First-principles data

compound; space group; system; functional; remark; result
Mg₂Ru₂Sn; P4/mbm, No. 127; -; MACE-MPA-0 (machine-learned potential); without LO-TO splitting; highest Γ-point phonon frequency 250 1/cm
Ga₂MnWO₈; Cmmm, No. 65; neutral oxygen self-interstitial, 24-atom supercell; DFT-PBEsol; -; "net μ_spin per cell 6 Bohr magnetons; highest spin moment of any atom 2.454 Bohr magnetons"
Zr₂NiGe₂(010) slab; C2/m, No. 12; 7.9 Å thin film; DFT (LDA); doubtful: it includes the strain energy of another functional's geometry; γ_surf 2.39 J m-2
Tl₂Cu₂ZrS₄; C2/m, No. 12; -; DFT-HSE06; -; theoretical bandgap energy 1.20 eV